trigonal Sn<sub>3</sub>Mo<sub>4</sub>Te<sub>8</sub>Cl<sub>6</sub> in P312; an independent-particle absorption spectrum (r2SCAN+rVV10, shifted to HSE06's gap); optical anisotropy Δn (589 nm): 1.536; refractive index at 589 nm: 3.95; calculated offset of the absorption edge above E<sub>g</sub>: 0.20 eV
monoclinic ordered Rb<sub>0.5</sub>K<sub>0.5</sub>Br<sub>3</sub> in P2/m; an independent-particle absorption spectrum (r2SCAN, shifted to HSE06's gap); optical anisotropy Δn (589 nm): 0.729; refractive index at 589 nm: 2.11; calculated offset of the absorption edge above E<sub>g</sub>: 0.26 eV